Calculated properties

rhombohedral HgCu3S8 (R-3, no. 148) by derived from the RPA on formation and cohesion (on PBEsol's orbitals) → random-phase approximation (RPA) formation energy E_f normalized per S atom -0.17 eV